Simulation summary

[HSE06] α-aluminum oxide, substitutional bismuth on the aluminum site, total spin moment of 1 μB in the -1 charge state and 0 μB in the -2 charge state: mass-weighted displacement ΔQ between the charge states (-1/-2) = 2.78 amu^½ Å, largest displacement of an atom between the charge states (-1/-2) = 0.26 Å
[r2SCAN] β-Si3N4 [P63/m], Tc on Si's site, net spin 2 μB at charge -5 and 1 μB at charge -6 (remark: an unsure charge correction): mass-weighted displacement ΔQ between the charge states (-5/-6) = 1.36 amu^½ Å, largest displacement of an atom between the charge states (-5/-6) = 0.09 Å
[DD-r2SCAN] m-hafnium oxide, H–Ba complex (Hᵢ–Ba_Hf), net spin 1 μB at charge -2 and 0 μB at charge -3 (remark: one charge is never the lowest (negative U)): mass-weighted displacement ΔQ between the charge states (-2/-3) = 4.18 amu^½ Å, largest displacement of an atom between the charge states (-2/-3) = 0.35 Å
[HISS] 4H-silicon carbide, Zn substituting for Si (Zn_Si), on the hexagonal site of Si, net spin 2 μB at charge 0 and 1 μB at charge -1, in a metastable form at charge 0 and -1 (remark: the spin is unsure): mass-weighted displacement ΔQ between the charge states (0/-1) = 1.13 amu^½ Å, largest displacement of an atom between the charge states (0/-1) = 0.11 Å
[r2SCAN] alpha-beryllium oxide, B substituting for Be (B_Be), net spin 0 μB at charge +1 and 1 μB at charge 0 (remark: one charge is never the lowest (negative U)): mass-weighted displacement ΔQ between the charge states (+1/0) = 2.75 amu^½ Å, largest displacement of an atom between the charge states (+1/0) = 0.67 Å
[r2SCAN] HfZrO₄ (HZO) [Pc, No. 7], Sb substituting for Hf (Sb_Hf), net spin 1 μB at charge 0 and 0 μB at charge -1 (remark: one charge is never the lowest (negative U)): mass-weighted displacement ΔQ between the charge states (0/-1) = 2.03 amu^½ Å, largest displacement of an atom between the charge states (0/-1) = 0.19 Å
[HISS] c-silicon, Cr–Au complex (Crᵢ–Au_Si), net spin 2 μB at charge +1 and 3 μB at charge 0 (remark: may be a broken-symmetry spin state): mass-weighted displacement ΔQ between the charge states (+1/0) = 0.96 amu^½ Å, largest displacement of an atom between the charge states (+1/0) = 0.05 Å
[HSE06] α-quartz silica, Hf–F complex (Hf_Si–F_O), net spin 1 μB at charge 0 and 0 μB at charge -1, in a metastable form at charge 0 (remark: one charge is never the lowest (negative U); it has rearranged away from the named sites): mass-weighted displacement ΔQ between the charge states (0/-1) = 8.49 amu^½ Å, largest displacement of an atom between the charge states (0/-1) = 1.18 Å
[HSE06] InGaZnO₄ (IGZO) [P2/m, No. 10], Li–Al complex (Li_Zn–Al_Ga), with its cations ordered, net spin 1 μB at charge 0 and 0 μB at charge -1 (remark: the pair isn't bound at some charges): mass-weighted displacement ΔQ between the charge states (0/-1) = 2.37 amu^½ Å, largest displacement of an atom between the charge states (0/-1) = 0.13 Å
[HSE06] wurtzite gallium nitride [P6₃mc, No. 186], H–O complex (Hᵢ–O_N), net spin 1 μB at charge +1 and 0 μB at charge 0, in a metastable form at charge +1 (remark: one charge is never the lowest (negative U); the pair isn't bound at some charges): mass-weighted displacement ΔQ between the charge states (+1/0) = 2.17 amu^½ Å, largest displacement of an atom between the charge states (+1/0) = 0.36 Å
[DD-r2SCAN] monoclinic ZrO2 [P21/c], Cu on Zr's site, net spin 0 μB at charge -1 and 1 μB at charge -2 (remark: the spin is unsure): mass-weighted displacement ΔQ between the charge states (-1/-2) = 2.09 amu^½ Å, largest displacement of an atom between the charge states (-1/-2) = 0.16 Å